First-principles data

[TASK] Li1 Rh1 Si1 Ti1 [F-43m, no. 216]: hole conductivity effective mass (directional harmonic mean) = 0.874 m_e
[HSE06] B2 Ca1 O4 [Cccm, no. 66]: me* = 1.05 m_e
[HSEsol] Co1 Sb2 [I4/mcm, no. 140]: density of electronic states g(E) within roughly 0.2 eV on either side of the Fermi level = 0.664 states/eV per atom
[HSE06] Rh2 Sc1 Zr1 [Fm-3m, no. 225]: density of electronic states g(E) within roughly 0.2 eV on either side of the Fermi level = 0.629 states/eV per atom, mean carrier speed at the Fermi energy = 5.079 10⁵ m/s
[LDA] Ag1 Ba2 P1 [R-3m, no. 166] (remark: doubtful: it includes the strain energy of another functional's geometry): ΔEf = -0.56 eV/atom
[r2SCAN] KTaO3 [Pm-3m]: lowest zone-centre optic mode frequency (negative when imaginary) = -26.57 cm-1
[r2SCAN0] Na4ZnAs2 [R-3m], -2.4% biaxial strain in the (0001) plane: calculated band gap = 2.11 eV
[MS-B86bl] Ni2GeO4 [Fd-3m], at 12 GPa: largest on-site spin moment = 1.644 μ_B; vs experimental value: Ni2GeO4 (spinel, Fd-3m) at ambient pressure: ordered moment = 2.2 μB (for Ni, neutron diffraction)
[PET-MAD-S 1.6 (machine-learned potential)] TiNb3C2P2 [P3m1]: ΔEf = -0.99 eV/atom
[MACE-MPA-0 (machine-learned potential)] Ge1 Na2 Sn1 Te4 [Fmm2, no. 42] (remark: without LO-TO splitting): ω_max(Γ) = 187 cm-1
[r2SCAN] NaAg3ZrSe4 [P-43m], +2% biaxial strain in the (111) plane, other dimensions held: lowest zone-centre optic mode frequency (negative when imaginary) = 36.79 cm-1, average high-frequency dielectric constant = 5.071, n_avg (long-wavelength limit, mean over directions) = 2.252
[PBEsol] Ge1 Pb1 Si6 [Cm, no. 8]: average volume per atom = 22.3 A^3/atom
[PBEsol] Mg1 O6 Si1 Y2 [R-3, no. 148]: average high-frequency dielectric constant = 4.227, n_avg (long-wavelength limit, mean over directions) = 2.056, birefringence n∥ − n⊥ relative to the optic axis = -0.043
[PBEsol] Cs1 Na1 S1 [P-6m2, no. 187]: elastic stiffness constant C13 = 7.36 GPa, elastic stiffness constant C33 = 31.31 GPa, elastic stiffness constant C44 = 7.86 GPa, ν (Hill average) = 0.290, longitudinal sound speed in the polycrystalline material = 3.222 km s⁻¹, S-wave velocity of the polycrystalline material = 1.752 km s⁻¹
[BEEF-vdW] Ba3 O4 Pt1 [I4/mmm, no. 139], (001) in-plane biaxial strain of +1%: ΔE vs. the undeformed cell = 2.904 meV per atom, half-trace of the in-plane stress tensor (compression negative) = 2.607 GPa
[PET-OMat-S (machine-learned potential)] Hg1 I1 Li1 Se1 [R3m, no. 160]: Voigt–Reuss–Hill shear modulus = 8.76 GPa, Hill-averaged Young's modulus = 23.48 GPa, elastic stiffness constant C11 = 47.63 GPa, elastic stiffness constant C12 = 24.01 GPa, elastic stiffness constant C13 = 13.05 GPa, elastic stiffness constant C33 = 32.95 GPa
[LDA] Al1 In1 S3 [R3c, no. 161]: calculated lowest direct band-gap energy E_dir = 1.770 eV
[HSE06] Ba2MnTeO6 [Fm-3m], -1.5% biaxial strain in the (001) plane (remark: not the ground state): density = 6.715 g/cm^3, average distance from each atom to its closest neighbor = 2.132 angstrom, minimum distance from Mn to its nearest neighbors = 2.129 angstrom, longest center-to-vertex distance in the Mn coordination polyhedron = 2.243 angstrom, out-of-plane strain normal to (001) = 1.558 %
[r2SCAN] Mg1 O3 Si1 [C2/m, no. 12], (001) in-plane biaxial strain of +2.4%: ΔE vs. the undeformed cell = 10.52 meV per atom, half-trace of the in-plane stress tensor (compression negative) = 7.003 GPa
[MN12-SX] Na2 Pt1 Se2 [Cmc2_1, no. 36], under uniaxial strain of +1.2% in the [010] direction: calculated band gap = 1.96 eV
[LDA] antiperovskite Ti3InN, under uniaxial strain of +1.5% in the [001] direction: lowest zone-centre optic mode frequency (negative when imaginary) = 169.5 cm-1
[RPA@r2SCAN] C3 W4 [I4/mmm, no. 139]: ΔEf = 0.10 eV/atom
[PET-OMAD-S+D3(BJ) (machine-learned potential)] BaSeS [Cmcm]: lowest zone-centre optic mode frequency (negative when imaginary) = 14.06 cm-1
[r2SCAN] Ga2 Ge1 Te1 [I-42d, no. 122], (001) in-plane biaxial strain of +2%: out-of-plane strain normal to (001) = -1.715 %
[r2SCAN] Cu1 In1 Pd1 Ti1 [F-43m, no. 216]: ΔEf = -0.41 eV/atom
[rev-vdW-DF2] AuAl [P-6m2]: lowest zone-centre optic mode frequency (negative when imaginary) = 182.1 cm-1
[r2SCAN] Al1 C1 Nb1 Zr1 [P6_3mc, no. 186]: unit-cell parameter a = 3.194 angstrom, c lattice constant = 14.33 angstrom, density = 5.854 g/cm^3, average distance from each atom to its closest neighbor = 2.393 angstrom
[PBEsol] SrMgO2 [P4/nmm]: me* = 0.55 m_e
[HSE06] CaCrMnP2 [I-4m2] (remark: doubtful: it relaxed to a cell whose proportions differ from the given one's by over 8%): calculated band gap = 0.00 eV
[r2SCAN] Al1 Cu2 Mo3 [P4/mmm, no. 123]: density of electronic states g(E) within roughly 0.2 eV on either side of the Fermi level = 0.558 states/eV per atom, directionally averaged bare plasma frequency = 4.947 eV, in-plane Drude plasma frequency = 5.750 eV, ħω_p,c = 2.698 eV, ⟨ρλ⟩ (orientational average) = 11.16 10⁻¹⁶ Ω m², basal-plane ρλ = 8.423 10⁻¹⁶ Ω m²
[LDA] AuGaSSe [I212121]: ΔEf = -0.36 eV/atom
[GFN1-xTB (tight binding)] In2GaP3 [P3m1] (remark: without LO-TO splitting): ω_max(Γ) = 368 cm-1